orthorhombic CaMnO<sub>3</sub> | PBE (remark: not the ground state) | mean atomic volume 10.6 Å³ per atom
Ge<sub>3</sub>Si<sub>4</sub>Sn (P-43m, cubic) | PBE | mean atomic volume 23.4 Å³ per atom